DFT results

formula	space group	case	method	remark	surface energy σ [J m⁻²]
Al3Pt (1 1 0)	Pnma, no. 62	d_slab = 7.6 Å	LDA	doubtful: it includes the strain energy of another functional's geometry	1.4
RuCa2Si2 (0 1 0)	C2/m, no. 12	d_slab = 8.5 Å	HSE06	doubtful: it includes the strain energy of another functional's geometry	1.3